Calculated properties

PBEsol on r2SCAN geometries predicts that substitutional Mg on the Mo site in amorphous MoN (averaged over sites) (remark: not checked against measurements; a learned potential made the glass; only 1 site gave a value; sites were chosen for an easy hop of the host's atom) has a binding energy to a neighboring Mo vacancy (positive = attractive) of 0.61 eV and a ΔQ relative to Mo self-diffusion (ΔEm − Eb, vacancy mechanism, Eb > 0 for attraction) of -1.52 eV.